Calculated properties

1. ceria (cerium(IV) oxide) in Fm-3m, scandium replacing cerium, total magnetic moment 3 μB for q = +2 and 2 μB for q = +1: DD-r2SCAN (remark: the same atoms are lower as another defect; from an extrapolated curve; such values missed their lab check) ΔE_rel at q = +2, initial geometry q = +1 0.90 eV, dimensionless Huang–Rhys coupling constant S for the defect relaxing in charge state +2 from its charge +1 geometry 26
2. CH4 adsorbed on F-bearing α-quartz SiO2(0001) (9.7 F per nm²), adsorbed as the whole molecule, 0.70 per square nanometre: r2SCAN+rVV10 energy cost of deforming the surface to its adsorbed geometry 0.00 eV, deformation energy of the adsorbate 0.00 eV, interaction energy between the deformed adsorbate and the deformed surface -0.14 eV, non-local dispersion part of the adsorption energy -0.09 eV, change in zero-point energy upon adsorption 0.03 eV, highest-frequency harmonic mode of the adsorbate 3151 1/cm
3. non-crystalline GeO2, one H2O molecule, at the bottleneck of one simulation cell, centered 2.01 Å from the nearest atom of the unperturbed glass, shortest guest–host contact H···O 1.93 Å: transition-state theory on r2SCAN+rVV10 (remark: not checked against measurements; a learned potential made the glass; one of the path's saddles is unconfirmed, so the barrier may be too low; a lower path may be missing; uncertain by an order of magnitude or more; a real film may be far more permeable) log10 of that cell's dilute-gas permeability in mol/(m s Pa) at 200 °C -14.3, log10 of that cell's dilute-gas permeability in mol/(m s Pa) at 400 °C -14.6
4. gaseous RuCpCl(CO)2, name: dicarbonylchloro(cyclopentadienyl)ruthenium: binary-encounter-Bethe (BEB) theory on G0W0 levels//ωB97X-D3(BJ) (remark: not checked against measurements) maximum total electron-impact ionization cross section 27.1 Å², electron energy at the peak of the ionisation cross section 76 eV
5. Hf0.5Zr0.5O2:(Y,P) in the polar Pca2₁ phase, on 3.12% and 3.12% of cation sites respectively, no applied stress, one quasirandom Hf15Zr15YPO64 supercell, single-domain homogeneous reversal, Pbcm-mediated, O crossing from one side of the cation planes to the other: r2SCAN+rVV10 (remark: this method missed its lab check; real films switch at far lower fields) forward intrinsic coercive field (maximum-slope estimate from the switching path) 34.6 MV/cm, intrinsic coercive field from max. dE/dP along the path, backward switching 37.5 MV/cm
6. a-InGaZnO (In:Ga:Zn = 1:3:2), O atom (bonded to 2 In, 1 Ga and 1 Zn; to 1 In, 1 Ga and 1 Zn without the defect; 2.66 Å from the defect) at an O vacancy with one H 2.5 Å away (charge -1; as H on metal; the missing O was bonded to 2 In, 1 Ga and 1 Zn; the metals nearest to the vacant site are In at 1.8 Å, In at 1.9 Å, Ga at 2.3 Å, Zn at 2.5 Å and Zn at 3.7 Å): r2SCAN (remark: such values missed their lab check; a learned potential made the glass; metals trap two of the electrons, and in HSE06 such forms are almost never as stable as charge +1) ¹⁷O quadrupole coupling C_Q (eQV_zz/h) -2.84 MHz, η (EFG) 0.33
7. In-Ga-O in the amorphous phase (In:Ga at. ratio 1:1), O atom (bonded to 3 In and 1 Ga; to 2 In and 1 Ga without the defect; 2.68 Å from the defect) at interstitial H (charge -1; as H on metal; nearest metals Ga at 1.5 Å, In at 2.3 Å, Ga at 3.2 Å, In at 3.3 Å and Ga at 3.3 Å): r2SCAN (remark: such values missed their lab check; a learned potential made the glass; usually not the lowest form at this charge) ¹⁷O quadrupole coupling C_Q (eQV_zz/h) -2.69 MHz, η (EFG) 0.22
8. zinc blende indium(III) arsenide, tungsten replacing indium, charge state +1, 2 unpaired electrons, free-carrier scattering neglected: PBEsol (partly with r2SCAN force constants) + T-matrix and Boltzmann transport (remark: the same calculation in r2SCAN missed its lab check on dopants that give free carriers; the defect's scattering is probably a little low; leaves out scattering by the defect's spin or reorientation; the host's gap nearly or wholly closes in this functional) defect density required to reduce the lattice thermal conductivity by 10% at 300 K 1.8e+19 cm⁻³, defect density required to reduce the lattice thermal conductivity by 50% at 300 K 2.9e+20 cm⁻³
9. single Ag adatom on Cu(110) with both in-plane lattice constants reduced by 1.5%: transition-state theory on RPBE with r2SCAN+rVV10's prefactor (remark: not checked against measurements) hopping rate per path in the second easiest direction at 25 °C 2.1 s⁻¹, hopping rate per path in the second easiest direction at 100 °C 590 s⁻¹, hopping rate per path in the second easiest direction at 250 °C 350000 s⁻¹, hopping rate per path in the second easiest direction at 400 °C 1.2e+07 s⁻¹
10. wurtzite aluminum nitride, zirconium replacing aluminum paired with an aluminum vacancy defect, charge +1, spin 3/2, about Cs symmetry, nucleus: N with 3 Al at 1.89 to 1.94 Å and 1 Zr at 2.93 Å, 3.55 Å from the atom with the most spin: r2SCAN on HSE06 geometries (remark: the ground state is unsure; in a test radical the isotropic part was over 25% off the all-electron value) isotropic part of the nitrogen-14 hyperfine tensor 16.7 MHz, nitrogen-14 anisotropic hyperfine parameter (A∥ − a)/2 11.8 MHz
11. hydroxylated α-Al2O3(0001) with 15.3 bridging OH/nm², reaction O-H* + Mn(iPr-amd)2 → O-Mn(iPr-amd)* + HiPr-amd (first ligand exchange; iPr-amd = N,N'-diisopropylacetamidinato), surface cell area 1.37 nm²: transition-state theory on ωB97M-V//r2SCAN+rVV10 (remark: r2SCAN+rVV10 missed its lab check on barriers; crowded by its periodic images; the products lie above the transition state) log10 of the rate constant in s⁻¹ from the adsorbed state at 100 °C 9.4, log10 of the rate constant in s⁻¹ from the adsorbed state at 200 °C 10.2, log10 of the rate constant in s⁻¹ from the adsorbed state at 300 °C 10.6, log10 of the rate constant in s⁻¹ from the adsorbed state at 400 °C 11.0
12. monoclinic zirconium oxide, germanium replacing zirconium paired with silicon replacing zirconium, lowest-energy structure taken separately for each charge: HSE06 (remark: the supercell may bias an open shell's anisotropy; not checked against measurements) algebraically smallest eigenvalue of P_ij, the elastic dipole tensor, in the +1 charge state with E_F at the valence-band edge (positive if the crystal expands) -11.5 eV, intermediate principal value of the elastic dipole tensor (positive = expansive) for charge state +1, Fermi level at the VBM -7.6 eV, largest principal elastic dipole component, q = +1, Fermi level referenced to and set at the VBM (positive sign for lattice dilation) 2.8 eV
13. amorphous HfO2 on amorphous SiO2, Hf atom (bonded to 7 O at 2.04 to 2.29 Å; bonded to the added O; 3.1 Å into the amorphous HfO2 from the interface) at interstitial O (charge -2; 1.1 Å into the amorphous HfO2 from the interface) in a stack: PBEsol ΔSCF on HSE06 geometries (remark: atoms' shifts narrowly missed their lab check; one small model of the interface; the frozen core made Hf's shifts 21% too large in test molecules) change in the same atom's Hf 4f binding energy on introducing the defect -0.83 eV, initial-state component of the Hf 4f CLS vs. the same atom in the defect-free cell -0.89 eV, ΔE_B^final(Hf 4f), screening term only, vs. the same atom without the defect 0.06 eV
14. gas-phase conversion of Ti(OH)F3 to Ti(OH)2F2 via protonolysis by H2O with release of HF: CCSD(T)//ωB97X-D3(BJ) (remark: the same calculation in ωB97M-V missed its lab check on transition metals' reaction enthalpies) reaction enthalpy ΔH_r (298 K) 37.3 kJ/mol
15. aqueous [CoBr(H2O)5]²⁺, octahedral, singlet: B3LYP-D4/C-PCM with 12 explicit outer waters (remark: a species may have a lower form) Co–Br bond length (avg.) 2.418 angstrom, average Co–O_w bond distance 1.933 angstrom, number of solute–outer water hydrogen bonds with the solute as donor 10, n_HB accepted from outer-shell waters 1
16. SrZrO3 (perovskite, 8 f.u. cell, 1 C in place of Zr), zero-stress equilibrium, P1 structure, pseudocubic a ≤ b ≤ c: PBEsol on r2SCAN+rVV10 geometries (remark: this method missed its lab check) clamped-ion permittivity ε_∞,a 4.34, ion-clamped dielectric constant along b 4.35, optical permittivity ε_∞ along c 4.39
17. monoclinic hafnium dioxide, lutetium replacing hafnium paired with yttrium replacing hafnium, charge -1, spin 1/2, about C1 symmetry, nucleus: Y with 7 O at 2.17 to 2.34 Å, part of the defect, 2.34 Å from the atom with the most spin: r2SCAN on HSE06 geometries (remark: this charge is never the stable one) local spin population from Voronoi analysis -0.006 electrons
18. Ga-Zn-O in the amorphous phase (Ga:Zn at. ratio 2:1), O atom (bonded to 2 Ga; 3.75 Å from the defect) at an O vacancy (charge 0; the missing O was bonded to 2 Ga and 1 Zn; nearest metals Ga at 1.4 Å, Ga at 1.7 Å, Zn at 2.3 Å, Ga at 3.1 Å and Ga at 3.1 Å): LAK on r2SCAN geometries (remark: such values missed their lab check; a learned potential made the glass) ¹⁷O quadrupole coupling C_Q (eQV_zz/h) -5.32 MHz
19. 4H-silicon carbide, native silicon interstitial, 4H polytype, charge +1, spin 1/2, about C1 symmetry, nucleus: Si with 4 C at 1.87 to 1.89 Å, 2.93 Å from the atom with the most spin: DD-PBE0 on HSE06 geometries (remark: this charge is never the stable one; probably depends on the cell's size; sensitive to the k-mesh; rough, as it's sensitive to the k-mesh; the isotropic part lacks core polarization) isotropic hyperfine interaction with the ²⁹Si nucleus -40.8 MHz, ²⁹Si anisotropic HFCC A_aniso (A∥ = A_iso + 2A_aniso) -1.20 MHz
20. non-crystalline Hf2Si2O5N2, reaction Hf-N + H2 → Hf-H + H-N of one molecule with one Hf-N bond, for a single 2.05 Å bond picked because its product lies low, with 3 N and 3 O on the attacked Hf and 1 Si and 2 Hf on the leaving N, at 116° and 130° to the bond: PBE0-D3(BJ) on r2SCAN+rVV10 geometries (remark: not checked against measurements; a learned potential made the glass; the search is unsure in glasses with a metal) relative energy ΔE of the reactant complex (free gas + empty glass = 0) 0.30 eV
21. OH-terminated bixbyite In2O3(111) with a bridging OH density of 3.4 nm⁻², Mo atom (in F5Mo; bonded to 5 F, and to O of the surface) of reacted MoF6 (split into F5MoO (with O from the slab, on In) and F (on In)), areal coverage of 0.56 per square nanometer: r2SCAN on r2SCAN+rVV10 geometries (remark: other products may be lower; less sure, as electrons probably drifted into a level that the hole pulls down) Q_Bader of Mo (final state, incl. core-hole charge) 2.67 e, Bader electrons gained by the adsorbate upon core-hole creation (overestimates the charge transfer) 1.04
22. (111) facet of CaF2, reaction Ca* + 2 F* + 2 SiH4(g) → Ca vacancy + CaH2(g) + 2 SiH3F(g) at a top Ca atom (originally bonded to 7 F), surface unit cell of 1.52 nm²: r2SCAN+rVV10 (remark: this method missed its lab check on which materials etch) energy of the overall reaction per atom removed 8.92 eV
23. antiferrodistortive strontium titanium oxide, chromium replacing titanium, total magnetic moment 2 μB for q = 0 and 3 μB for q = -1: r2SCAN (remark: depends on the cell's size; may include a distortion of the host itself) mass-weighted structural difference ΔQ = (Σ m_i ΔR_i²)^½ between charge states 0 and -1 2.55 amu^½ Å, peak atomic displacement for the 0/-1 charge-state pair 0.13 angstrom
24. amorphous Ga2O3 (a-Ga2O3), Ga atom (bonded to 6 O; 3.70 Å from the defect) at interstitial H (charge -1; as H on metal; nearest metals Ga at 1.6 Å, Ga at 2.8 Å, Ga at 2.9 Å, Ga at 3.0 Å and Ga at 3.2 Å): r2SCAN (remark: not checked against measurements; a learned potential made the glass; usually not the lowest form at this charge; without the cell's charged background, about 0.2 eV higher per unit of positive charge; with the core hole its sign may differ) initial-state Ga 1s binding energy relative to the average for gallium in the defect-free film -0.03 eV, Ga 1s BE shift (initial state only, same atom, defective minus pristine) -0.34 eV
25. clean β-Si3N4(0001) surface, F atom (bonded to C; F-C 1.33 Å; one of 6 alike) of intact adsorbed octafluorocyclobutane, areal coverage of 0.67 per square nanometer: r2SCAN ΔSCF on r2SCAN+rVV10 geometries (remark: its lab check passed, but had no case like this; the surface is metastable, as it has a lower form; at best metastable, as a reacted form is lower; less sure, as electrons probably drifted into a level that the hole pulls down) F 1s BE (vs. E_vac of the adsorbate-free surface, one-point calibration to experiment) 694.58 eV
26. ordered In0.25Al0.75P in P-43m, cobalt replacing indium, ordered phase of the alloy: HSE06 (remark: this method missed its lab check) minimum stable charge state -1 e
27. TaN (tantalum mononitride) in P-62m, chromium replacing tantalum, most favorable crystallographically distinct site: r2SCAN (remark: not checked against measurements; may not be converged with the cell's size) solution energy of Cr relative to bulk Cr and bulk Ta 1.69 eV
28. rutile stannic oxide in P42/mnm, gallium replacing tin, net charge +1 e: PBEsol smallest eigenvalue of the on-site force-constant matrix of Ga 9.6 eV/Å², Ga self-force constant in the principal direction of intermediate stiffness 19.7 eV/Å², maximum principal value of the onsite force-constant tensor Φ_ii of the gallium atom 21.2 eV/Å²
29. amorphous MgSiO3, reaction Mg-O + H2 → Mg-H + H-O of one molecule with one Mg-O bond, at one 1.99 Å bond picked as typical, with the attacked Mg bonded to 5 O, and the leaving O to 1 Si and 2 Mg at angles of 121° and 145° to the bond: r2SCAN+rVV10 (remark: barely checked against measurements; a learned potential made the glass; other bonds change too; probably about 0.2 eV too low, to judge by coupled cluster on molecules; the search is unsure in glasses with a metal; the attacked bond doesn't fully break; a higher saddle may lie on the way) energy of the transition state with respect to the separated reactants (free molecule and glass) 2.00 eV, barrier to reaction from the molecule's energetically most favourable state beside the bond 1.79 eV
30. SiH3(NMe2) adsorbed on bare Ru(10-10), coverage 1.09 per nm², reacted: split into SiC2H6N (on Ru) and 3 × H (on Ru), 3 Si-H bonds opened: r2SCAN+rVV10 non-local dispersion part of the adsorption energy -0.54 eV
31. reaction Al(CH3)2Cl* → Al(CH3)2* + Cl* on Al-terminated θ-CuAl2(001) precovered with 2.2 dmap per nm², 1.83 nm² cell, dmap: 1-dimethylamino-2-propoxide: optB88-vdW//rev-vdW-DF2 (remark: the same calculation in rev-vdW-DF2 missed its lab check on clean surfaces' barriers; the surface itself rearranges; getting through the layer probably has a higher barrier) forward activation barrier from the adsorbed reactant 0.35 eV, transition-state level on the energy profile, with the gas-phase reactant as zero -1.14 eV
32. intermediate in the gas-phase ligand-exchange reaction Hf(CH3)Cl3 + Al(CH3)3 → Hf(CH3)2Cl2 + Al(CH3)2Cl, 2S+1 = 1, both reactant-side and product-side bonds present: PW6B95-D3(BJ)//ωB97X-D3(BJ) (remark: not checked against measurements) 298 K enthalpy referenced to the isolated reactants -67.6 kJ/mol